With HSE06, we obtain for LaFCl2 in C2/c (using the TbFCl2 cell parameters) a theoretical VBM–CBM gap of 6.50 eV.